First-principles data

1. Ru2Al3 [I4/mmm], vacancy-mediated migration of W, on Al's site, paired with a vacancy of Al: DFT (r2SCAN) (remark: this method missed its lab check) activation energy of diffusion at a fixed vacancy concentration 1.49 eV